DFT results

HISS gives interstitial H near the monoclinic ZrO₂(001)/amorphous SiO₂ interface (0.1 Å into the amorphous SiO2 from interface 1, bonded to 1 O at charge +1, bonded to 1 Si + 1 Zr at charge -1) (remark: one site in one model; the same calculation in HSE06 missed its lab check) a trap level Et(+1/-1) above EV of monoclinic ZrO₂ of 5.19 eV.